## nitrided SiO2 on Si0.75Ge0.25(110) strained to Si, model's 2 Ge atoms bonded to two Ge and two Si in the Si0.75Ge0.25 in a stack
PBEsol on HSE06 geometries results
remark: atoms' shifts narrowly missed their lab check; one small model of the interface
average initial-state Ge 2p core-level shift relative to the mean binding energy inside the Si0.75Ge0.25: 0.05 eV
minimum initial-state Ge 2p core-level shift relative to the mean line inside the Si0.75Ge0.25: 0.03 eV
top of the range of initial-state Ge 2p core-level shifts referenced to the average line inside the Si0.75Ge0.25: 0.07 eV